Simulation summary

Calculations on MgSbO2Cl in P21/m with r²SCAN+rVV10 yield a magnetization M of 0.00 μB per atom. With r²SCAN+rVV10, we obtain for PdHfTe2 in P21/c a magnetization M of 0.00 μB per atom. With HSE06 hybrid DFT, we obtain for Y3Si6N11 in P4bm a magnetization M of 0.00 μB per atom. With r2SCAN meta-GGA, we obtain for La6WO12 in R-3 a magnetization M of 0.00 μB per atom. With r2SCAN meta-GGA, we obtain for Y2Pt4Ga3 in Cmce a magnetization M of 0.00 μB per atom. With r2SCAN meta-GGA, we obtain for U3Co2Ni4 in Cmcm (remark: the magnetic order is undecided) a magnetization M of 0.00 μB per atom. Calculations on PdV2O6 in P-1 with r2SCAN meta-GGA yield a magnetization M of 0.00 μB per atom. With r2SCAN meta-GGA, we obtain for Mg56GeSi7N48 in F222 a magnetization M of 0.00 μB per atom. With r2SCAN meta-GGA, we obtain for Hf5Ga3 in P63/mcm a magnetization M of 0.10 μB per atom. Calculations on MgPt15Si24 in P3m1 with r2SCAN meta-GGA yield a magnetization M of 0.00 μB per atom. With DFT (PBEsol), we obtain for Sc3MgRu2 in P4/mmm a magnetization M of 0.00 μB per atom. With HSE06 hybrid DFT, we obtain for Zn8Sc15RhO32 in R-3m a magnetization M of 0.00 μB per atom. Calculations on NbMnCo2 in Fm-3m with r2SCAN meta-GGA yield a magnetization M of 1.51 μB per atom. Calculations on Zr4CN in Imma with r2SCAN meta-GGA (remark: the magnetic order is undecided) yield a magnetization M of 0.07 μB per atom. Calculations on CaTi4N6 in C2/m with r2SCAN meta-GGA yield a magnetization M of 0.00 μB per atom. Calculations on Ti4CN in R-3m with r2SCAN meta-GGA yield a magnetization M of 0.00 μB per atom.